Crystal, Space group, System, Functional, Remark, Result
SbSe2, R-3m, "sheet, 1 layer", r2SCAN+D3(BJ), -, mean nearest-neighbor separation 2.768 Å; vertical distance between the top and bottom atoms 3.321 Å; unit-cell edge length a 3.836 Å
Li3MgAl4, P-4m2, "neutral Mg-on-Al antisite (next to 4 Al and 8 Li), 32-atom cell", r2SCAN, doubtful, density of states within about 0.4 eV of the Fermi energy 0.280 states/eV per atom
InAlPAs, I212121, "S substituting for As, 1 in 10", HSE06, -, calculated maximum bandgap in the neighbourhood of the Fermi energy 1.967 eV; calculated E_LUMO − E_HOMO 0.000 eV
(101) ZrTa2Al4 surface, I4/mmm, 12.6 Å film, r2SCAN, -, E_vac − EF 4.56 eV
La2CoGe2, C2/m, -, AM05, -, density of states within about 0.4 eV of the Fermi energy 0.858 states/eV per atom
Hf3TiVN5, R3m, "neutral vanadium antisite on the Ti site, 40-atom cell", r2SCAN, -, average outward movement of the atoms coordinating the defect site 0.006 Å; largest displacement of a host atom 0.160 Å
(100) Al2PAs surface, Pca2_1, 3.4 Å film, LDA, -, ionization energy 5.90 eV
TiBr2I, Amm2, "neutral I self-interstitial (I_i), 32-atom cell", r2SCAN+D3(BJ), -, largest displacement of a host atom 1.736 Å
Cs2CaCd2S4, C2/m, -, HSE06, -, calculated maximum bandgap in the neighbourhood of the Fermi energy 2.994 eV; calculated E_LUMO − E_HOMO 2.994 eV
Ni3Fe, P4/nmm, "(100) surface, 4.9 Å film", PBEsol, -, E_vac − EF 4.51 eV
Ta2WMo5, Fmmm, -, r2SCAN, -, crystal density 13.16 g/cc; mean nearest-neighbor separation 2.748 Å; average distance from W to its 8 nearest neighbors 2.739 Å
iron distannide (FeSn2), Fmmm, "Be incorporated on the Sn sublattice (Be_Sn) (site 1 of 2), 1 in 24", r2SCAN, -, density of states within about 0.4 eV of the Fermi energy 0.411 states/eV per atom; spin polarisation near the Fermi level -0.11 %; net spin magnetisation per cell 0.279 Bohr magnetons; largest atomic spin magnetic moment 2.533 Bohr magnetons